wurtzite GaN in P63mc, no. 186, defect pair of a substitutional germanium impurity at the gallium site and a vacant gallium site, charge 0, spin 1, about C1 symmetry, nucleus: N with 3 Ga at 1.92 to 1.93 Å, with the most spin by r2SCAN on HSE06 geometries -> quadrupole coupling eQVzz/h of ¹⁴N 3.70 MHz, net spin on the atom (in its Voronoi cell) 0.792 electrons
wurtzite AlN, defect pair of the hydrogen interstitial and a native nitrogen interstitial, charge -1, spin 1/2, about Cs symmetry, nucleus: N with 4 Al at 1.82 to 2.00 Å, 2.34 Å from the atom with the most spin by r2SCAN on HSE06 geometries (remark: this charge is never the stable one) -> quadrupole coupling eQVzz/h of ¹⁴N 0.62 MHz, net spin on the atom (in its Voronoi cell) 0.120 electrons
β-Si3N4 in P63/m, no. 176, substitutional germanium impurity at the nitrogen site, charge -2, spin 1/2, on the N site with 3 Si at a mean 1.74 Å, about Cs symmetry, nucleus: N with 3 Si at 1.67 to 1.83 Å, 1.83 Å from the atom with the most spin, mean of 2 alike by r2SCAN on HSE06 geometries (remark: this charge is never the stable one) -> quadrupole coupling eQVzz/h of ¹⁴N -1.78 MHz, net spin on the atom (in its Voronoi cell) 0.101 electrons
sinoite (Si2N2O), substitutional antimony impurity at the silicon site, charge 0, spin 1/2, about C1 symmetry, nucleus: N with 2 Si at 1.71 to 1.72 Å and 1 Sb at 1.99 Å, 1.99 Å from the atom with the most spin by r2SCAN on HSE06 geometries -> quadrupole coupling eQVzz/h of ¹⁴N -2.51 MHz, net spin on the atom (in its Voronoi cell) 0.058 electrons